Computed values

YAuSnTe3 [#11] by r²SCAN+rVV10 => effective hole mass parallel to b 0.19 m_0, m*h (∥ [10−1]) 0.37 m_0, hole effective mass at 14° from [101] 1.0 m_0
LiTlPbF4 [P21/m] by DFT (r2SCAN) => effective hole mass parallel to b 2.9 m_0, hole mass 4° off the c-axis 3.7 m_0, hole effective mass at 4° from the a* axis 30 m_0
Mn2CrO4 [#15] by r²SCAN+U => effective hole mass parallel to b 2.3 m_0, hole effective mass at 9 degrees from the direction perpendicular to the ab plane 2.5 m_0, hole effective mass at 9° from the a axis 16 m_0
Ce2Br5Cl [Pm] by r²SCAN+U => effective hole mass parallel to b 11 m_0
Pb2In2Si2O9 [Pna21] by DFT (r2SCAN) => c-axis hole effective mass 3.5 m_0, mh* (∥ a) 18 m_0, effective hole mass parallel to b 34 m_0
Sc2AlVO6 [#146] by r²SCAN+U => hole eff. mass (ab plane) 14 m_0, c-axis hole effective mass 13 m_0
TlPSeS2 [Immm] by r²SCAN+rVV10 => c-axis hole effective mass 1.1 m_0, mh* (∥ a) 1.7 m_0, effective hole mass parallel to b 2.7 m_0
C12H18N2Zn [P-1] by r²SCAN+rVV10 => effective mass of holes at 4° to the ac-plane normal 3.2 m_0, hole effective mass at 2° from [101] 4.9 m_0, hole effective mass at 6° from [10−1] 22 m_0
SrCuNi2F8 [#65] by r²SCAN+U => effective hole mass parallel to b 3.2 m_0
SrCaCd2O4 [Cmmm] by DFT (r2SCAN) => effective hole mass parallel to b 0.49 m_0, c-axis hole effective mass 1.8 m_0, mh* (∥ a) 1.8 m_0
Cs4Cu3F10 [#5] by DFT (r2SCAN) => effective hole mass parallel to b 1.8 m_0
HgZnTe2 [#26] by r²SCAN+rVV10 => mh* (∥ a) 0.24 m_0, effective hole mass parallel to b 0.86 m_0, c-axis hole effective mass 1.1 m_0